{"compound": "monoclinic CoCr2Te4", "space_group": "C2/m, #12", "system": "(001) surface plane, slab thickness = 11.6 Å", "method": "HSE12", "remark": "doubtful: it includes the strain energy of another functional's geometry", "surface energy σ [J/m2]": 0.90}
{"compound": "cubic NiCuAl2", "space_group": "Fm-3m, #225", "system": "(110) surface plane, slab thickness = 6.2 Å", "method": "PET-OMat-S (machine-learned potential)", "surface energy σ [J/m2]": 1.25}
{"compound": "inverse perovskite Ba3GeO", "space_group": "Pnma, #62", "system": "(100) surface plane, slab thickness = 15.1 Å", "method": "SOGGA", "remark": "doubtful: it includes the strain energy of another functional's geometry", "surface energy σ [J/m2]": 0.47}
{"compound": "cubic PtAg3", "space_group": "Pm-3m, #221", "system": "(311) surface plane, slab thickness = 4.8 Å", "method": "HSE03", "remark": "doubtful: it includes the strain energy of another functional's geometry", "surface energy σ [J/m2]": 1.09}
{"compound": "trigonal Co2Ni3Cu", "space_group": "P-3m1, #164", "system": "(0001) surface plane, slab thickness = 12.1 Å", "method": "r2SCAN+rVV10", "remark": "doubtful: it includes the strain energy of another functional's geometry", "surface energy σ [J/m2]": 2.24}
{"compound": "tetragonal MoCo3Al2", "space_group": "P4/mmm, #123", "system": "(110) surface plane, slab thickness = 5.8 Å", "method": "DFT (PBEsol)", "surface energy σ [J/m2]": 2.74}
{"compound": "hexagonal TiFeP", "space_group": "P-62m, #189", "system": "(10-10) surface plane, slab thickness = 5.1 Å", "method": "DFT (PBEsol)", "surface energy σ [J/m2]": 2.94}
{"compound": "orthorhombic Cu3BiS4", "space_group": "Pmn21, #31", "system": "(110) surface plane, slab thickness = 9.9 Å", "method": "DFT (PBEsol)", "surface energy σ [J/m2]": 0.34}